DFT results

Compound  Case  Method  Remark  Stable charge state (E_F at VBM of orthorhombic Hf0.5Zr0.5O2) [e]  Equilibrium defect charge state for E_F at the orthorhombic Hf0.5Zr0.5O2 CBM [e]
Si_Hf substitutional defect near the interface of Hf0.5Zr0.5O2(100) in its orthorhombic phase on amorphous SiO2  4.5 Å from interface 1 on the orthorhombic Hf0.5Zr0.5O2 side, site coordinated by 7 O  hybrid DFT (HSE06)  one site in one model; shallow levels aren't counted  0.00  -2
interstitial oxygen close to the interface of o-Hf0.5Zr0.5O2(100) with amorphous Al2O3  2.4 Å from interface 1 in a-Al2O3, bonded to 4 Al for q = 0 and to 3 Al for q = -2  TASK  one site in one model; shallow levels aren't counted  0.00  -2